Computed values

formula, symmetry, system, method, remark, result
amorphous SiO2 surface with an OH density of 4.1 nm⁻², -, "reaction Ru(C6H6)(chd) → Ru(C6H6)* + chd (with further changes of bonds; Ru(C6H6)(chd) = (benzene)(1,3-cyclohexadiene)ruthenium), 1.45 nm² cell, gas at 10 Pa", transition-state theory on optB88-vdW//r2SCAN+rVV10, r2SCAN+rVV10 missed its lab check on sticking probabilities; a lower path may exist; an upper limit; one patch of a glass that a learned potential made; other bonds change too; the adsorbed product is no minimum; the products lie above the transition state; the slab has a lower form, "log10 of the net rate per site in s⁻¹, ignoring competing reactions (150 °C) -4.8; log10 of the net rate per site in s⁻¹, ignoring competing reactions (250 °C) -3.8; log10 of the net rate per site in s⁻¹, ignoring competing reactions (350 °C) -3.4; log10 of the net rate per site in s⁻¹, ignoring competing reactions (450 °C) -3.0"
amorphous organosilicate dielectric (SiCOH) containing one -CH3 group per silicon atom (simulated as Si22C22O33H66), -, "reaction Si-CH3 + HF → Si-F + CH4 of one molecule with one Si-CH3 bond, at one 1.86 Å bond picked for a low transition state, with the attacked Si bonded to 2 O and 2 C, and the leaving C to 3 H and 1 Si at angles of 110°, 111° and 112° to the bond, before the molecule comes", r2SCAN+rVV10, the glass is a bond-switching model, Bader charge of the attacked Si 3.04 e; Bader charge of the leaving C -0.75 e
aqueous cleavage of the Si-Si bond of Si(OH)3-SiH2CH3 (a cluster model of carbon-doped silicon) by OH⁻, -, "3 further explicit waters, etchant at 1 mol/L, an alternative to the lowest path found, associative path", LC-ωPBE-D3(BJ)/SMD//B3LYP-D4, this method missed its lab check, Gibbs energy barrier at 25 °C (largest rise from the reactants or any minimum reached first) 63.2 kJ/mol
rhodium silicide (RhSi), P2_13, -, PBEsol + defect scattering theory, "not checked against measurements; only the initial slope, as a whole at.% may add far less", "residual resistivity per at.% of excess Si (dilute limit, with Rh vacancy as the compensating defect) 190 μΩ cm"